PBEsol+DMFT run on La4CoBiSb (space group Amm2), +1.5% uniaxial strain parallel to [100] finished: largest lasting moment of a d shell in the paramagnet = 0.085 μB, largest instantaneous moment of a d shell = 1.388 μB, mass enhancement of the quasiparticles = 1.035
PBEsol+DMFT run on CsCoS2 (space group Immm), under biaxial strain of -0.75% in the (100) plane finished: largest lasting moment of a d shell in the paramagnet = 0.656 μB, largest instantaneous moment of a d shell = 1.662 μB, mass enhancement of the quasiparticles = 1.631
PBEsol+DMFT run on Au2Co2TeO6 (space group C2/m), +4.5% biaxial strain in the (010) plane, other dimensions held finished: largest lasting moment of a d shell in the paramagnet = 2.890 μB, largest instantaneous moment of a d shell = 2.912 μB
PBEsol+DMFT run on ZrMoSnSe6 (space group P3m1) finished: largest lasting moment of a d shell in the paramagnet = 0.605 μB, largest instantaneous moment of a d shell = 1.994 μB, mass enhancement of the quasiparticles = 1.464
PBEsol+DMFT run on Fe3Al2Si (space group P-3m1), under biaxial strain of -1% in the (0001) plane finished: largest lasting moment of a d shell in the paramagnet = 0.308 μB, largest instantaneous moment of a d shell = 1.623 μB, mass enhancement of the quasiparticles = 1.431
PBEsol+DMFT run on MnSn2 (manganese distannide) (space group I4/mmm) (remark: not the ground state) finished: largest lasting moment of a d shell in the paramagnet = 3.243 μB, largest instantaneous moment of a d shell = 3.435 μB
PBEsol+DMFT run on Ti6Ga2Se (space group Fm-3m) finished: largest lasting moment of a d shell in the paramagnet = 0.102 μB, largest instantaneous moment of a d shell = 1.658 μB
PBEsol+DMFT run on ReNiSn (space group P-43m), under an applied pressure of 10 GPa finished: largest lasting moment of a d shell in the paramagnet = 0.062 μB, largest instantaneous moment of a d shell = 1.016 μB, mass enhancement of the quasiparticles = 1.071
PBEsol+DMFT run on Pd3Sn (space group Fm-3m), with the lattice vectors of Ni3Sn finished: largest lasting moment of a d shell in the paramagnet = 0.010 μB, largest instantaneous moment of a d shell = 0.617 μB, mass enhancement of the quasiparticles = 1.005
PBEsol+DMFT run on CaFeIrGe2 (space group I-4m2), +1.5% biaxial strain in the (100) plane, other dimensions held finished: largest lasting moment of a d shell in the paramagnet = 1.437 μB, largest instantaneous moment of a d shell = 2.145 μB, mass enhancement of the quasiparticles = 2.472
PBEsol+DMFT run on Cr3Au5 (space group Cmmm), under biaxial strain of +1.5% in the (001) plane (remark: not the ground state) finished: largest lasting moment of a d shell in the paramagnet = 4.447 μB, largest instantaneous moment of a d shell = 4.515 μB
PBEsol+DMFT run on Fe14AlGe (space group Cmmm) finished: largest lasting moment of a d shell in the paramagnet = 2.073 μB, largest instantaneous moment of a d shell = 2.458 μB
PBEsol+DMFT run on FeNi5As (space group P4/mmm), at 7.5 GPa finished: largest lasting moment of a d shell in the paramagnet = 2.648 μB, largest instantaneous moment of a d shell = 2.829 μB
PBEsol+DMFT run on AgFe2SbTe4 (space group Aem2), under biaxial strain of +2.4% in the (001) plane finished: largest lasting moment of a d shell in the paramagnet = 2.594 μB, largest instantaneous moment of a d shell = 2.759 μB
PBEsol+DMFT run on MoBr4 (molybdenum tetrabromide) (space group C2/m), +1.6% [001] uniaxial strain, lateral dimensions fixed finished: largest lasting moment of a d shell in the paramagnet = 0.807 μB, largest instantaneous moment of a d shell = 1.882 μB, mass enhancement of the quasiparticles = 1.644
PBEsol+DMFT run on Ti4Fe2IrRh (space group P4/mmm) finished: largest lasting moment of a d shell in the paramagnet = 0.780 μB, largest instantaneous moment of a d shell = 1.840 μB, mass enhancement of the quasiparticles = 1.683